Computed values

Within Stillinger-Weber (force field), Zn$_{4}$Hg$_{3}$Te$_{7}$ [R3m] (-4.5% isotropic strain within the (0001) plane) is found to have a cell volume per atom of 29 A^3/atom. Al$_{2}$Ni$_{3}$PdTi$_{2}$ [P3m1] was studied in r2SCAN meta-GGA, where its cell volume per atom equals 14 A^3/atom. Within DFT-LDA, Sc4CoCu3 [P4/mmm] is found to have a cell volume per atom of 15 A^3/atom. CS$_{2}$ [P4$_{2}$/mnm] was studied in r2SCAN+D3(BJ), where its cell volume per atom equals 27 A^3/atom. CmPt$_{2}$ [Fd$\bar{3}$m] was studied in N12, where its cell volume per atom equals 19 A^3/atom. Mg$_{5}$S$_{3}$Te$_{2}$ [Immm] was studied in PET-MAD-S 1.6 (machine-learned potential), where its cell volume per atom equals 21 A^3/atom. Hg$_{5}$Cd$_{3}$Te$_{8}$ [R3m] was studied in r2SCAN meta-GGA, where its cell volume per atom equals 35 A^3/atom. Ti$_{3}$HfC$_{2}$N$_{2}$ [Pmmm] (+1% isotropic strain within the (001) plane) was studied in GFN1-xTB (tight binding), where its cell volume per atom equals 10 A^3/atom.